[DFT (PBEsol)] CsH3Sr (space group Pm-3m, no. 221), ε_[001] = +2%, uniaxial: V/N = 22.5 Å3/atom
[hybrid DFT (HSE06)] NiP6Sr (space group C2/m, no. 12), constrained to the SrPdP6 lattice: theoretical minimum direct band gap = 0.647 eV
[DFT (r2SCAN)] BiV2F9 (space group P321): density = 4.785 g/cm3, nearest-neighbor distance averaged over all atoms = 1.971 angstrom, lattice constant a = 5.117 angstrom, c lattice constant = 7.376 angstrom, avg. NN distance at the V site (6 neighbors) = 1.946 angstrom
[optB88-vdW] CF2Sc2 (space group P-3m1, no. 164): electron band mass = 0.63 m₀
[MACE-MPA-0+D3(BJ) (machine-learned potential)] Cd2GaLiS4 (space group I-42m, no. 121): V/N = 22.4 Å3/atom
[DFT (PBEsol)] C3In4 (space group R-3m, no. 166): V/N = 16.7 Å3/atom
[MACE-MPA-0 (machine-learned potential)] BrMgO6Tl (space group P-31c, no. 163): shear modulus (VRH average) = 40.00 GPa, Young's modulus (Voigt–Reuss–Hill average) = 105.9 GPa, frequency of the highest optical mode at Γ in the computed cell = 593.4 cm^-1, relative energy E_rel (reference: P312 ordering) = -6.648 meV atom⁻¹, Poisson's ratio (Voigt–Reuss–Hill average) = 0.324, speed of sound (longitudinal, polycrystalline) = 4.995 km s⁻¹
[DFT (r2SCAN)] SnGe4C (space group P3m1): formation energy = 0.54 eV per atom
[DFT (PBEsol)] ordered CdBeSe0.5Te1.5 (space group P3m1, no. 156): bulk modulus K = 49 GPa
[HISS] CrF6K (space group R-3, no. 148), up-up-down magnetic order: net magnetic moment μ = 0.04 μB/atom
[DFT (PBEsol)] U3O8 (space group P-31m), +3.6% shear strain between [1-100] and [11-20]: net magnetic moment μ = 0.18 μB/atom
[DFT (PBEsol)] BaMgO2 (space group P4/mmm, no. 123): shear modulus (VRH average) = 49.19 GPa, Young's modulus (Voigt–Reuss–Hill average) = 125.5 GPa, elastic stiffness coefficient c11 = 150.3 GPa, elastic stiffness coefficient c12 = 69.25 GPa, elastic stiffness coefficient c13 = 56.07 GPa, elastic stiffness coefficient c33 = 175.9 GPa
[WC] Au2In (space group P63/mmc, no. 194) (remark: doubtful: it includes the strain energy of another functional's geometry): formation energy = -0.10 eV per atom
[DFT (r2SCAN)] Co5MoPtTa (space group P4/mmm, no. 123), constrained to the TaMoCo5Ni lattice: net magnetic moment μ = 0.24 μB/atom
[SCAN+rVV10] GaPt6Sc (space group P4/mmm, no. 123): V/N = 14.7 Å3/atom
[DFT (r2SCAN)] Ca2IrInO6 (space group C2/m), on the lattice of Sr2IrInO6: net magnetic moment μ = 0.20 μB/atom
[r2SCAN+D3(BJ)] ordered AlSe0.5S0.5 (space group P21/m, no. 11): formation energy = -0.92 eV per atom
[OFR2] Au8Ag3 (space group C2/m), -3% biaxial strain in the (001) plane: theoretical band gap E_g = 0.00 eV
[PET-MAD-S 1.6 (machine-learned potential)] Al2BN4Sc (space group R3m, no. 160): V/N = 10.3 Å3/atom
[DFT (r2SCAN)] AgCu (space group P4/mmm, no. 123), ε_[100] = +2%, uniaxial: V/N = 14.5 Å3/atom
[DFT (PBEsol)] CoH6NaZn (space group P312, no. 149): density = 3.140 g/cm3, nearest-neighbor distance averaged over all atoms = 1.639 angstrom, lattice constant a = 4.376 angstrom, c lattice constant = 4.890 angstrom, avg. NN distance at the Na site (6 neighbors) = 2.219 angstrom
[r2SCAN+D3(BJ)] CO2 (space group Pa-3, no. 205): electron band mass = 0.70 m₀
[DFT (r2SCAN)] Mo2Ni2Ge3Si (space group Pm): formation energy = -0.10 eV per atom
[TPSS] thortveitite-type As2Mg2O7 (space group C2/m, no. 12): theoretical minimum direct band gap = 3.661 eV